Calculated properties

| formula | system | method | remark | Bader charge of Zn (ground state) [e] | Bader charge of Zn (with the core hole, counting its charge) [e] |
|---|---|---|---|---|---|
| hydroxylated wurtzite ZnO(0001), with 5.6 bridging OH per nm² | surface Zn atom (bonded to H and 3 O; 1.4 Å below the adsorbate-free surface's top heavy atom) beside intact adsorbed trisilylamine, coverage 0.92 per nm² | r2SCAN on r2SCAN+rVV10 geometries | the slab has an unscreened polarization field; at best metastable, as a reacted form is lower; a bond of the surface opens | 1.19 | 1.75 |